Cs2 Hg3 S8 Sn2 (P-1, no. 2)
functional: MACE-MPA-0 (machine-learned potential)
remark: doubtful: it relaxed to a cell whose proportions differ from the given one's by over 8%
E_form: -0.54 eV per atom

C3 Si2 Ti1 (Cm, no. 8), neutral point defect C_{i}, 48-atom host supercell, chemical potentials taken from the elemental phases
functional: BEEF-vdW
remark: doubtful: it includes the strain energy of another functional's geometry
ΔEf: 1.90 eV